First-principles data

formula; symmetry; case; method; energy difference ΔE with respect to the unstrained lattice [meV/atom]; mean in-plane stress σ∥ (positive = tensile) [GPa]
ZnS; P63mc, #186; (0001) biaxial strain, ε = +1%; DFT (r2SCAN); 1.954; 1.577